An ordered monolayer of the phosphonic acid C8H19O3P (R-PO(OH)2 → RPO3H* + ½ H2, R = octyl) on bare TiN(100) surface (3.74 molecules per nm², 1 per cell) was studied in BEEF-vdW on rev-vdW-DF2 geometries (remark: not checked against measurements), where its reaction energy per molecule relative to the uncoated surface and gas-phase molecules (negative = favorable) equals -3.07 eV and its bare-substrate work function equals 3.15 eV.

Within rev-vdW-DF2, an ordered monolayer of the phosphonic acid C10H6F17O3P (R-PO(OH)2 → RPO3* + H2, R = 1H,1H,2H,2H-perfluorodecyl) on bare Cu(111) (2.6 molecules per nm², 1 per cell) (remark: not checked against measurements) is found to have a reaction energy per molecule relative to the uncoated surface and gas-phase molecules (negative = favorable) of -1.10 eV, a reaction energy per unit area relative to the uncoated surface and gas-phase molecules (negative = favorable) of -2.9 eV/nm² and a bare-substrate work function of 5.08 eV.

Within optB88-vdW on rev-vdW-DF2 geometries, an ordered monolayer of the silanetriol C12H28O3Si (O-H* + R-Si(OH)3 → O-Si(OH)2R* + H2O, R = dodecyl) on 4H-SiC(0001), with one OH on each top Si atom (4.88 molecules per nm², 2 per cell) (remark: not checked against measurements; on the hexagonally stacked one of this polytype's two terraces; the silanes aren't cross-linked) is found to have a reaction energy per molecule relative to the uncoated surface and gas-phase molecules (negative = favorable) of -1.26 eV.

Within r²SCAN+rVV10 on rev-vdW-DF2 geometries, an ordered monolayer of the thiol C18H38S (R-SH → RS* + H*, R = octadecyl, H* on a surface anion) on bare wurtzite ZnO(10-10) (2.98 molecules per nm², 1 per cell) (remark: not checked against measurements) is found to have a reaction energy per molecule relative to the uncoated surface and gas-phase molecules (negative = favorable) of -3.53 eV.

Within rev-vdW-DF2, an ordered monolayer of the phosphonic acid C12H24F3O3P (R-PO(OH)2 → RPO3H* + ½ H2, R = 12,12,12-trifluorododecyl) on clean Ru(0001) single-crystal surface (4.54 molecules per nm², 2 per cell) (remark: not checked against measurements) is found to have a reaction energy per molecule relative to the uncoated surface and gas-phase molecules (negative = favorable) of -3.03 eV, a reaction energy per unit area relative to the uncoated surface and gas-phase molecules (negative = favorable) of -13.7 eV/nm² and a bare-substrate work function of 5.34 eV.

Within r²SCAN+rVV10 on rev-vdW-DF2 geometries, an ordered monolayer of the carboxylic acid C5H10O2 (R-COOH → RCOO* + ½ H2, R = butyl) on clean Co(0001) single-crystal surface (3.81 molecules per nm², 1 per cell) (remark: not checked against measurements) is found to have a reaction energy per molecule relative to the uncoated surface and gas-phase molecules (negative = favorable) of -1.37 eV and a bare-substrate work function of 5.12 eV.

Within optB88-vdW on rev-vdW-DF2 geometries, an ordered monolayer of the carboxylic acid C9H18O2 (R-COOH → RCOO* + H*, R = octyl, H* on a surface anion) on pristine m-HfO2(-111) (4.58 molecules per nm², 2 per cell) (remark: not checked against measurements) is found to have a reaction energy per molecule relative to the uncoated surface and gas-phase molecules (negative = favorable) of -3.01 eV.

An ordered monolayer of the thiol C12H26S (R-SH → RS* + H*, R = dodecyl, H* on a surface anion) on bare AlN(10-10) surface (4.32 molecules per nm², 2 per cell) was studied in BEEF-vdW on rev-vdW-DF2 geometries (remark: not checked against measurements), where its reaction energy per molecule relative to the uncoated surface and gas-phase molecules (negative = favorable) equals -3.43 eV.

An ordered monolayer of the phosphonic acid C12H24F3O3P (R-PO(OH)2 → RPO3H* + ½ H2, R = 12,12,12-trifluorododecyl) on clean W(110) single-crystal surface (4.72 molecules per nm², 1 per cell) was studied in r²SCAN+rVV10 on rev-vdW-DF2 geometries (remark: not checked against measurements), where its reaction energy per molecule relative to the uncoated surface and gas-phase molecules (negative = favorable) equals -4.10 eV and its bare-substrate work function equals 5.02 eV.

Within rev-vdW-DF2, an ordered monolayer of the phosphonic acid C11H25O4P (R-PO(OH)2 → RPO3H* + H*, R = 11-hydroxyundecyl, H* on a surface anion) on Al2O3(0001) (α phase, clean surface) (2.56 molecules per nm², 1 per cell) (remark: not checked against measurements; protons moved, so the layer isn't quite the equation's product; includes a rearrangement of the surface) is found to have a reaction energy per molecule relative to the uncoated surface and gas-phase molecules (negative = favorable) of -5.14 eV and a reaction energy per unit area relative to the uncoated surface and gas-phase molecules (negative = favorable) of -13.1 eV/nm².

Within BEEF-vdW on rev-vdW-DF2 geometries, an ordered monolayer of the thiol C6H5F9S (R-SH → RS* + H*, R = 1H,1H,2H,2H-perfluorohexyl, H* on a surface anion) on pristine m-WO3(001) (1.84 molecules per nm², 1 per cell) (remark: not checked against measurements; protons moved, so the layer isn't quite the equation's product) is found to have a reaction energy per molecule relative to the uncoated surface and gas-phase molecules (negative = favorable) of -0.99 eV.

Within BEEF-vdW on rev-vdW-DF2 geometries, an ordered monolayer of the thiol C8H18S (R-SH → RS* + ½ H2, R = octyl) on clean Rh(111) single-crystal surface (5.36 molecules per nm², 1 per cell) (remark: not checked against measurements) is found to have a reaction energy per molecule relative to the uncoated surface and gas-phase molecules (negative = favorable) of -1.98 eV and a bare-substrate work function of 5.36 eV.

Within optB88-vdW on rev-vdW-DF2 geometries, an ordered monolayer of the phosphonic acid C18H39O3P (R-PO(OH)2 → RPO3H* + ½ H2, R = octadecyl) on clean Ag(111) single-crystal surface (3.47 molecules per nm², 1 per cell) (remark: not checked against measurements) is found to have a reaction energy per molecule relative to the uncoated surface and gas-phase molecules (negative = favorable) of -3.26 eV.

Within r²SCAN+rVV10 on rev-vdW-DF2 geometries, an ordered monolayer of the aminosilane C6H17NSi (O-H* + R-SiMe2(NMe2) → O-SiMe2R* + HNMe2, R = ethyl) on hydroxylated (0001) surface of α-quartz SiO2 (geminal silanols, 9.7 OH/nm²) (1.95 molecules per nm², 2 per cell) (remark: not checked against measurements) is found to have a reaction energy per molecule relative to the uncoated surface and gas-phase molecules (negative = favorable) of -0.84 eV.

An ordered monolayer of the alkyne C8H6 (R-C≡CH → RCC* + ½ H2, R = phenyl) on clean Mo(110) single-crystal surface (3.58 molecules per nm², 1 per cell) was studied in r²SCAN+rVV10 on rev-vdW-DF2 geometries (remark: not checked against measurements), where its reaction energy per molecule relative to the uncoated surface and gas-phase molecules (negative = favorable) equals -4.06 eV and its bare-substrate work function equals 4.76 eV.

An ordered monolayer of the alcohol C4H10O (R-OH → RO* + H*, R = butyl, H* on a surface anion) on adsorbate-free anatase TiO2(101) (5.17 molecules per nm², 2 per cell) was studied in r²SCAN+rVV10 on rev-vdW-DF2 geometries (remark: not checked against measurements; protons moved, so the layer isn't quite the equation's product), where its reaction energy per molecule relative to the uncoated surface and gas-phase molecules (negative = favorable) equals -1.29 eV.